Calculated properties

formula; space group; system; method; remark; electronic density of states near the Fermi level (within about 0.4 eV) [states/eV per atom]
CdMg; P3m1, no. 156; -; DFT-r2SCAN; -; 0.353
TaMo5; Cmmm; Pb substituting for Mo (next to 4 Mo and 4 Ta), 10% Pb; DFT-r2SCAN; -; 0.578
PbBi2Ca; P4/mmm, no. 123; -; DFT-PBEsol; -; 0.549
Pt2GeSi; P2_1/m, no. 11; -; PBEsol+SOC; -; 0.271
Sn3Ag12Sb; Pmm2, no. 25; -; DFT-PBEsol; -; 0.251
TiNbTaN3; P-6m2, no. 187; Bi_Ti defect (site 2 of 2), 25% Bi; rSCAN; -; 0.391
TaTi3Si4; Pmmm, no. 47; -; DFT-PBEsol; -; 0.583
AuCu2Sn3; C2/m; -; DFT (LDA); -; 0.343
Hf2InC MAX phase; P63/mmc; Sn substituting for In, under +1.5% of biaxial strain in the (0001) plane (on the ordered crystal's own axes), 12.5% Sn; WC; -; 0.263
ReTiSi; P-62m, no. 189; -; DFT-PBE; -; 0.283
ZrHf2S5Te; P3m1, no. 156; neutral H_i defect, 36-atom cell; PBE+D3(BJ); -; 0.171
NiCoSi4; P4/mmm, no. 123; Ag_Ni defect, 1 in 4; DFT-PBE; -; 0.206
Mo2Ti; Fmmm, no. 69; -; DFT-PBEsol; -; 0.969
Zr2CN; Pmmm, no. 47; B_N defect, under +3% of biaxial strain in the (100) plane ({110} on the underlying cubic axes), 1 in 8; DFT-PBEsol; -; 0.233
Sn2HfCdAu2; R3m, no. 160; P_Sn defect (10-fold site), 1 in 8; DFT-PBE; -; 0.283
WNbSe3Te; P3m1, no. 156; Bi_Nb defect, 1 in 4; r²SCAN+D3(BJ); doubtful; 0.252